Simulation summary

## bare Pt(111) surface, one impact of a neutral 6.8 eV Xe atom, impact at 30° to the surface normal on a slab at 0 K, incoming line at perpendicular distances of 0.68 and 1.95 Å from two uppermost Pt atoms
r2SCAN molecular dynamics results
remark: not checked against measurements; one trajectory, not a mean
kinetic energy of the reflected Xe: 2.16 eV
share of its energy that the reflected Xe keeps: 31.8 %
exit angle of the reflected Xe (from the normal): 44 degrees
scattering angle of the reflected Xe (from its incident direction): 111 degrees